DFT results

Q: What does scalar-relativistic r²SCAN give for an isolated pair of neutral I and Xe atoms (lowest electronic state found, positive if the Xe end is positive)?
A: The dipole moment with the atoms 1.4 Å apart is 0.93 D, the dipole moment with the atoms 1.5 Å apart is 0.23 D, the dipole moment with the atoms 1.6 Å apart is 0.33 D, the dipole moment with the atoms 1.8 Å apart is 0.35 D, the dipole moment with the atoms 2 Å apart is 1.00 D and the dipole moment with the atoms 2.2 Å apart is 1.84 D.

Task: estimate the ωB97X-D3(BJ) result for gaseous Al(SiCl2CH3)(CH3)2.
Answer: magnitude of the dipole moment 2.99 D

Task: estimate the PBE0-D3(BJ) result for gaseous Co(dmae)2 (dmae: 2-dimethylaminoethoxo).
Answer: permanent electric dipole moment 0.02 D, E_HOMO -5.16 eV, theoretical E_LUMO − E_HOMO 4.97 eV, E_ZPVE 767.1 kJ/mol, standard entropy S° at 298 K 496 J/(mol K) and strongest infrared absorption peak, harmonic wavenumber 3016 cm⁻¹

Task: estimate the PBE0-D3(BJ) result for gaseous TiCp(OtBu)3.
Answer: permanent electric dipole moment 1.54 D, E_HOMO -6.49 eV, theoretical E_LUMO − E_HOMO 5.76 eV, E_ZPVE 1212.7 kJ/mol, standard entropy S° at 298 K 715 J/(mol K) and strongest infrared absorption peak, harmonic wavenumber 1215 cm⁻¹